Eliashberg theory (on r²SCAN's linear response, with PBEsol's spin-orbit correction) predicts that TaNb5Sn2 (P4/mmm) has a product λ⟨ω²⟩ of EPC constant and mean square phonon frequency in r2SCAN, with any SOC correction of 150 meV² and a logarithmic moment ω_log of the Eliashberg spectral function at the r2SCAN level, after any spin-orbit correction of 16.5 meV.

DFT (r2SCAN) predicts that NiAs-type AlP (P63/mmc) has a product λ⟨ω²⟩ of EPC constant and mean square phonon frequency in r2SCAN, with any SOC correction of 253 meV² and a logarithmic moment ω_log of the Eliashberg spectral function at the r2SCAN level, after any spin-orbit correction of 26.0 meV.

Eliashberg theory (on r²SCAN's linear response, with PBEsol's spin-orbit correction) predicts that Hf3Se (Cmcm) has a product λ⟨ω²⟩ of EPC constant and mean square phonon frequency in r2SCAN, with any SOC correction of 73 meV² and a logarithmic moment ω_log of the Eliashberg spectral function at the r2SCAN level, after any spin-orbit correction of 10.9 meV.

DFT (r2SCAN) predicts that cubic Laves phase LaRh2 has a product λ⟨ω²⟩ of EPC constant and mean square phonon frequency in r2SCAN, with any SOC correction of 61 meV² and a logarithmic moment ω_log of the Eliashberg spectral function at the r2SCAN level, after any spin-orbit correction of 11.9 meV.

Eliashberg theory (on r²SCAN's linear response, with PBEsol's spin-orbit correction) gives GeScTe3 (P21/m, monoclinic) a product λ⟨ω²⟩ of EPC constant and mean square phonon frequency in r2SCAN, with any SOC correction of 70 meV² and a logarithmic moment ω_log of the Eliashberg spectral function at the r2SCAN level, after any spin-orbit correction of 8.0 meV.

Eliashberg theory (on r²SCAN's linear response, with PBEsol's spin-orbit correction) gives HfN2Ti2 (Immm, orthorhombic) a product λ⟨ω²⟩ of EPC constant and mean square phonon frequency in r2SCAN, with any SOC correction of 708 meV² and a logarithmic moment ω_log of the Eliashberg spectral function at the r2SCAN level, after any spin-orbit correction of 32.3 meV.

DFT (r2SCAN) gives Cu3Si (P63/mmc, hexagonal) a product λ⟨ω²⟩ of EPC constant and mean square phonon frequency in r2SCAN, with any SOC correction of 166 meV² and a logarithmic moment ω_log of the Eliashberg spectral function at the r2SCAN level, after any spin-orbit correction of 19.8 meV.

DFT (r2SCAN) predicts that CCaN2Nb2 (R-3m, rhombohedral) has a product λ⟨ω²⟩ of EPC constant and mean square phonon frequency in r2SCAN, with any SOC correction of 515 meV² and a logarithmic moment ω_log of the Eliashberg spectral function at the r2SCAN level, after any spin-orbit correction of 32.8 meV.

Eliashberg theory (on r²SCAN's linear response, with PBEsol's spin-orbit correction) gives Ge4Ir (P3121, trigonal) a product λ⟨ω²⟩ of EPC constant and mean square phonon frequency in r2SCAN, with any SOC correction of 152 meV² and a logarithmic moment ω_log of the Eliashberg spectral function at the r2SCAN level, after any spin-orbit correction of 15.3 meV.

DFT (r2SCAN) predicts that As3SSc4 (Cmmm, orthorhombic) has a product λ⟨ω²⟩ of EPC constant and mean square phonon frequency in r2SCAN, with any SOC correction of 134 meV² and a logarithmic moment ω_log of the Eliashberg spectral function at the r2SCAN level, after any spin-orbit correction of 25.0 meV.

DFT (r2SCAN) gives Pd4Si (Cmmm, orthorhombic) a product λ⟨ω²⟩ of EPC constant and mean square phonon frequency in r2SCAN, with any SOC correction of 72 meV² and a logarithmic moment ω_log of the Eliashberg spectral function at the r2SCAN level, after any spin-orbit correction of 15.3 meV.